Q: What does rev-vdW-DF2 give for HCOOH* → COOH* + H* on Ru(0001) with 3.1 Me-amd per nm² (1.59 nm² cell, Me-amd: N,N'-dimethylacetamidinate) (remark: this method missed its lab check on clean surfaces' barriers; it binds differently on the clean surface; the clean surface's cell may differ in width)?
A: The ΔE_TS relative to the clean surface (gas-phase reference for both) is 0.51 eV.

Task: estimate the r²SCAN+rVV10//rev-vdW-DF2 result for the reaction MoCp2Cl2* → Mo(cyclo[CCHCHCHCH])CpCl2* + H* on Mo(110) precovered with 1.7 (Cp) per nm² (1.75 nm² of surface per periodic cell) (remark: the same calculation in rev-vdW-DF2 missed its lab check on clean surfaces' barriers; the barrier may be too low, as DFT didn't follow the whole path).
Answer: ΔE_TS relative to the clean surface (gas-phase reference for both) 0.27 eV

Q: What does r²SCAN+rVV10//rev-vdW-DF2 give for the reaction Ir(MeCp)(cod)* → Ir(cyclo[CCH2CH2CHCHCH2CH2CH])(MeCp)* + H* on Ir(211) precovered with 7.7 CO per nm² (1.82 nm² cell, cod: 1,5-cyclooctadiene) (remark: the same calculation in rev-vdW-DF2 missed its lab check on clean surfaces' barriers; it binds differently on the clean surface)?
A: The ΔE_TS relative to the clean surface (gas-phase reference for both) is 3.71 eV.

Q: What does rev-vdW-DF2 give for the reaction Rh(EtCp)(chd)* → Rh(cyclo[C(CHCH3)CHCHCHCH])(chd)* + H* on Rh(211) precovered with 7.9 O per nm² (1.78 nm² cell, chd: 1,3-cyclohexadiene) (remark: this method missed its lab check on clean surfaces' barriers; the layer rearranges into a higher form than its reference, and a lower one may exist; it binds differently on the clean surface)?
A: The ΔE_TS relative to the clean surface (gas-phase reference for both) is 2.30 eV.

Task: estimate the RPBE//rev-vdW-DF2 result for *Ti(CH3)Cl3 + *H → *TiCl3 + *CH4 on C54-TiSi2(111), Si-terminated, with 17.6 H/nm² preadsorbed (1.36 nm² of surface per periodic cell) (remark: the layer has a lower arrangement that the search missed; the barrier may be far too high, as the path may not begin at the reactant's lowest pose; the surface itself rearranges; the layer rearranges into a higher form than its reference, and a lower one may exist; the search may have missed a lower arrangement of the layer; may include a further rebuilding of the surface).
Answer: ΔE_TS relative to the clean surface (gas-phase reference for both) 1.07 eV

Q: What does rev-vdW-DF2 give for the elementary step SiH3CH3* → CH3* + SiH3* over the Si termination of CoSi2(111) in the presence of preadsorbed cobalt (5.4 atoms/nm²) (1.12 nm² of surface per periodic cell) (remark: this method missed its lab check on clean surfaces' barriers; only an estimate, as no saddle converged; it binds differently on the clean surface)?
A: The ΔE_TS relative to the clean surface (gas-phase reference for both) is -2.61 eV.

Task: estimate the optB88-vdW//rev-vdW-DF2 result for the reaction Si2Cl6* → 2 SiCl3* on Si-terminated tetragonal MoSi2(112) precovered with 1.8 C6H6 per nm² (1.65 nm² of surface per periodic cell) (remark: the same calculation in rev-vdW-DF2 missed its lab check on clean surfaces' barriers; the clean surface's value is doubtful; only an estimate, as no saddle converged; the clean surface's cell may differ in width; further bonds break past the saddle).
Answer: ΔE_TS relative to the clean surface (gas-phase reference for both) 0.31 eV

Q: What does optB88-vdW//rev-vdW-DF2 give for AlCl3* → AlCl2* + Cl* on RuAl(100), Al-terminated, 2.5 acac nm⁻² precoverage (1.61 nm² cell, acac: acetylacetonate) (remark: the same calculation in rev-vdW-DF2 missed its lab check on clean surfaces' barriers; the saddle has no imaginary mode on a rigid slab; it binds differently on the clean surface; the clean surface's cell may differ in width; the clean surface's value is doubtful)?
A: The ΔE_TS relative to the clean surface (gas-phase reference for both) is -0.08 eV.

Task: estimate the r²SCAN+rVV10//rev-vdW-DF2 result for Si3H8* → SiH3SiH2SiH2* + H*, Co/Si-terminated CoSi(100), 3.2 Me-amd nm⁻² precoverage (1.56 nm² cell, Me-amd: N,N'-dimethylacetamidinate) (remark: the same calculation in rev-vdW-DF2 missed its lab check on clean surfaces' barriers; the layer has a lower arrangement that the search missed; the slab's lower magnetic state isn't used; the clean surface's cell may differ in width; the clean surface's value is doubtful).
Answer: ΔE_TS relative to the clean surface (gas-phase reference for both) 3.12 eV

Q: What does rev-vdW-DF2 give for the reaction RhF6* → RhF5* + F* on Si-terminated MnP-type RhSi(011) (axes b < a < c) precovered with 3.8 N(CH3)2 per nm² (1.58 nm² of surface per periodic cell) (remark: this method missed its lab check on clean surfaces' barriers; the layer rearranges into a higher form than its reference, and a lower one may exist; the clean surface's value is doubtful)?
A: The ΔE_TS relative to the clean surface (gas-phase reference for both) is -0.45 eV.

Q: What does optB88-vdW//rev-vdW-DF2 give for the reaction H2* + Cl* → HCl* + H* on Si-terminated IrSi(011) (axes b < a < c) precovered with 8.9 Cl per nm² (1.57 nm² cell) (remark: the same calculation in rev-vdW-DF2 missed its lab check on clean surfaces' barriers; it binds differently on the clean surface)?
A: The ΔE_TS relative to the clean surface (gas-phase reference for both) is 0.86 eV.

Q: What does RPBE//rev-vdW-DF2 give for the reaction Ni(CH2CHCH2)(Cp)* → Ni(Cp)* + CH2CHCH2* on Ni/Si-terminated NiSi(111) precovered with 3.5 CH3 per nm² (1.16 nm² of surface per periodic cell) (remark: the layer rearranges into a higher form than its reference, and a lower one may exist; DFT didn't follow the whole path; it binds differently on the clean surface)?
A: The ΔE_TS relative to the clean surface (gas-phase reference for both) is 1.27 eV.

Q: What does RPBE//rev-vdW-DF2 give for the reaction TiF4* → TiF3* + F* on Al-terminated γ-TiAl(110) precovered with 6.6 C2H5 per nm² (1.37 nm² cell) (remark: the surface itself rearranges; the layer rearranges into a higher form than its reference, and a lower one may exist; may include a further rebuilding of the surface)?
A: The ΔE_TS relative to the clean surface (gas-phase reference for both) is 2.13 eV.

Task: estimate the RPBE//rev-vdW-DF2 result for H loss from Si2H6* to give SiH3SiH2* and H* on the Si-terminated (10-12) facet of TaSi2 already carrying 15.7 F adatoms per nm² (1.53 nm² of surface per periodic cell) (remark: the layer has a lower arrangement that the search missed; the surface itself rearranges; counts from the reactant's rearranged layer; the search may have missed a lower arrangement of the layer; may include a further rebuilding of the surface; it binds differently on the clean surface; the clean surface's value is doubtful).
Answer: ΔE_TS relative to the clean surface (gas-phase reference for both) 1.53 eV

Task: estimate the RPBE//rev-vdW-DF2 result for Cl loss from MoO2Cl* to give MoO2* and Cl* on the Si-terminated (110) facet of Mo3Si already carrying 8.9 O adatoms per nm² (1.35 nm² of surface per periodic cell) (remark: the layer has a lower arrangement that the search missed; the surface itself rearranges; the layer rearranges into a higher form than its reference, and a lower one may exist).
Answer: ΔE_TS relative to the clean surface (gas-phase reference for both) 1.06 eV

Task: estimate the optB88-vdW//rev-vdW-DF2 result for the elementary step SiH3N(CH3)2* → N(CH3)2* + SiH3* over the Si termination of NbSi2(10-12) in the presence of preadsorbed bromine (6.5 atoms/nm²) (1.53 nm² of surface per periodic cell) (remark: the same calculation in rev-vdW-DF2 missed its lab check on clean surfaces' barriers; the surface itself rearranges; it binds differently on the clean surface).
Answer: ΔE_TS relative to the clean surface (gas-phase reference for both) 2.69 eV